r2SCAN+rVV10 gives a shorted capacitor of wurtzite Al0.67Sc0.33N (0001) between Ir(110) electrodes (8 cation planes thick, ordered alloy with zigzag chains of the rarer cation, fcc Ir strained to fit the film, abrupt single-domain model, at the interface that the polarization points away from) (remark: not checked against measurements) a density of atomic contacts across the interface between film-side Al and electrode-side Ir of 12.1 per nm², a d_min(Al_film–Ir_electrode) of 2.78 Å and an average Al(film)–Ir(electrode) contact distance of 2.99 Å.